{"formula": "Cu2In2Sb", "sg": "C2/m", "xc": "TM", "density of electronic states g(E) within roughly 0.4 eV on either side of the Fermi level [states/eV per atom]": 0.398}
{"formula": "HfZrTa2Se8", "sg": "Cm", "case": "I substituting for Se (site 6 of 8), 1 in 16", "xc": "r2SCAN+SOC", "density of electronic states g(E) within roughly 0.4 eV on either side of the Fermi level [states/eV per atom]": 0.362}
{"formula": "HfTi5Nb2N8", "sg": "I4/mmm", "case": "vanadium-on-Ti substitution (site 1 of 2), 1 in 10", "xc": "GGA-PBEsol", "density of electronic states g(E) within roughly 0.4 eV on either side of the Fermi level [states/eV per atom]": 0.459, "spin polarisation in the vicinity of the Fermi level [%]": 0.73, "net spin magnetization integrated over the cell [μB]": 0.392, "maximum local spin moment [μB]": 0.459}
{"formula": "D022 NbAl3", "sg": "I4/mmm", "case": "Be substituting for Al (site 1 of 2), 6.67% Be", "xc": "HISS", "density of electronic states g(E) within roughly 0.4 eV on either side of the Fermi level [states/eV per atom]": 0.187}